Zr$_4$CuC$_2$N [R$\bar{3}$m], neutral vacancy on the Zr sublattice (3-fold site), pure-element reservoirs, 32-atom supercell / r²SCAN / defect formation energy 4.3 eV
CaAu$_6$Zn$_6$ [P6/mmm], neutral Au-on-Zn antisite defect, pure-element reservoirs, 39-atom supercell / PBEsol / defect formation energy 0.2 eV
BaCaLa$_2$Rh [P4/mmm], neutral vacancy on the Ba sublattice, pure-element reservoirs, 30-atom supercell / PBEsol / defect formation energy 1.1 eV
Li$_2$MnF$_5$ [C2/c], neutral vacancy on the Mn sublattice, pure-element reservoirs, 32-atom supercell / r²SCAN (remark: doubtful) / defect formation energy 7.9 eV
CsScS$_2$ [R$\bar{3}$m], neutral native Sc interstitial, pure-element reservoirs, 28-atom supercell / r²SCAN+rVV10 / defect formation energy 2.1 eV
V2CS [R-3m], neutral C vacancy, 28-atom cell, from the pure elements / HSE06 (remark: doubtful: it includes the strain energy of another functional's geometry) / defect formation energy 1.6 eV
Hf$_2$MoFe$_3$ [R$\bar{3}$m], neutral vacancy on the Mo sublattice, pure-element reservoirs, 24-atom supercell / PBEsol (remark: not the ground state) / defect formation energy 2.4 eV
WRh$_7$ [Fm$\bar{3}$m], neutral Rh-on-W antisite defect, in the rhodium-rich limit, using a cell of 32 atoms / r²SCAN / defect formation energy -0.1 eV
Sc$_2$Zn$_2$O$_5$ [R3m], neutral vacancy on the O sublattice (site 1 of 5), pure-element reservoirs, 36-atom supercell / HSE06 (remark: doubtful: it includes the strain energy of another functional's geometry) / defect formation energy 6.1 eV
Ba$_6$PdAu$_2$Ag [R3], neutral Ag-on-Au antisite defect (next to 6 Ba and 1 Pd), pure-element reservoirs, 30-atom supercell / r²SCAN (remark: doubtful: it includes the strain energy of another functional's geometry) / defect formation energy 1.2 eV
ScPb2BiO6 [P21/c], neutral Bi vacancy, 40-atom cell, from the pure elements / HSE06 (remark: doubtful: it includes the strain energy of another functional's geometry) / defect formation energy 5.9 eV
Li2SnF6 [P42/mnm], neutral Li-on-Sn antisite, 36-atom cell, from the pure elements / r²SCAN / defect formation energy 9.7 eV
TiAl7 [Fm-3m], neutral Ti-on-Al antisite (next to 10 Al and 2 Ti), 32-atom cell, Ti-rich / MACE-MPA-0 (machine-learned potential) / defect formation energy -0.8 eV
TiNi$_5$Si [P4/mmm], neutral vacancy on the Ni sublattice (11-fold site), pure-element reservoirs, 28-atom supercell / PBEsol / defect formation energy 1.9 eV
Zr3PtNi2Zn3 [P31m], neutral Zn-on-Zr antisite, 27-atom cell, from the pure elements / SOGGA (remark: doubtful: it includes the strain energy of another functional's geometry) / defect formation energy 1.7 eV
In2GaAlSb4 [P-4m2], neutral Al-on-Ga antisite, 32-atom cell, from the pure elements / WC (remark: doubtful: it includes the strain energy of another functional's geometry) / defect formation energy -0.1 eV
In$_2$Sn$_3$S$_7$ [P2$_1$/m], neutral vacancy on the Sn sublattice (site 2 of 3), pure-element reservoirs, 48-atom supercell / r²SCAN / defect formation energy 1.3 eV
Ca$_2$Cu$_4$GaSi$_3$ [P$\bar{4}$m2], neutral vacancy on the Cu sublattice (site 3 of 3), pure-element reservoirs, 30-atom supercell / PBEsol (remark: doubtful) / defect formation energy 1.0 eV
Ca$_2$TiO$_4$ [Fddd], neutral vacancy on the Ca sublattice, pure-element reservoirs, 28-atom supercell / r²SCAN / defect formation energy 10.2 eV
HgZn2SeTe2 [P3m1], neutral Hg-on-Zn antisite (site 4 of 4), 36-atom cell, from the pure elements / vdW-DF-cx (remark: doubtful: it includes the strain energy of another functional's geometry) / defect formation energy 0.4 eV
Ga2Al2AsSb3 [P1], neutral Ga-on-Al antisite (next to 1 As and 3 Sb), 32-atom cell, from the pure elements / LDA (remark: doubtful: it includes the strain energy of another functional's geometry) / defect formation energy 0.1 eV
In$_4$AlP$_4$Sb [Imm2], neutral Sb-on-P antisite defect (site 4 of 4), pure-element reservoirs, 30-atom supercell / HSE06 (remark: doubtful: it includes the strain energy of another functional's geometry) / defect formation energy 0.7 eV
Ti$_2$Hf$_2$MoC$_5$ [R$\bar{3}$m], neutral B at an interstitial site, pure-element reservoirs, 40-atom supercell / PET-OMat-S (machine-learned potential) / defect formation energy 1.7 eV
Sr2CaAg2 [P4/mbm], neutral Ag interstitial, 30-atom cell, from the pure elements / AM05 (remark: doubtful: it includes the strain energy of another functional's geometry) / defect formation energy 0.5 eV